vdW-DF3-opt2 gives the (112̄0) surface plane of rhombohedral NaSSeY (space group R3m) (8.0 Å slab) a theoretical band gap of 2.21 eV.
HSE06 predicts that orthorhombic lithium arsenide Li₃As (space group Immm) has a theoretical band gap of 1.76 eV.
LDA gives the (112̄0) surface plane of hexagonal calcium nickel silicide CaNiSi₂ (space group P6₃/mmc) (7.7 Å slab) a theoretical band gap of 0.00 eV.
r2SCAN gives the (110) surface plane of tetragonal HfZr₄Zn₅ intermetallic (space group P4/mmm) (7.0 Å slab) a theoretical band gap of 0.00 eV.
OFR2 gives monoclinic tantalum hafnium vanadium boride Ta₈HfVB₁₂ (space group C2/m) a theoretical band gap of 0.00 eV.
HSE06 gives orthorhombic TaNb₁₁ intermetallic (space group Immm) a theoretical band gap of 0.00 eV.
PBEsol gives monoclinic SrYPd₂ intermetallic (space group Pm) (remark: doubtful: it relaxed to a cell whose proportions differ from the given one's by over 8%) a theoretical band gap of 0.00 eV.
r²SCAN+rVV10+SOC predicts that cubic gold copper silicide AuCuSi (space group F4̄3m) has a theoretical band gap of 0.00 eV.